DFT-HSE06 predicts that BaLu$_{2}$O$_{4}$ in Fd$\bar{3}$m has a lowest q = 0 optical phonon frequency ν$_{opt}$ (minus sign if imaginary) of 86.57 cm⁻¹.